Simulation summary

| Formula | Space group | System | Functional | Computed band gap [eV] | experimental value |
|---|---|---|---|---|---|
| rutile TiO2 | P42/mnm | - | GW (G0W0 from PBE) | 3.0 | band gap 3.0 eV (rutile) |
| ordered Al0.5In0.5Sb | Ima2, orthorhombic | - | SCAN | 0.8 | - |
| CuCd | Fd-3m, cubic | - | PBE+SOC | 0.0 | - |
| ordered Ge0.375Si0.625 | R3m, rhombohedral | - | LAK | 1.1 | - |
| SiO2 (silica) | C2/c, monoclinic | - | hybrid DFT (HSE06) | 7.6 | SiO2 (phase not stated): band gap 9.0 eV (indirect) |
| In2GaAlS5O | Cm, monoclinic | -1.2% [010] uniaxial strain | HSE06@PBE | 1.4 | - |
| Zr3Sn3N8 | P-6, hexagonal | at 10 GPa | HSE06@PBE | 2.1 | - |
| Na2H2OSe | Pm | - | DFT (LDA) | 2.1 | - |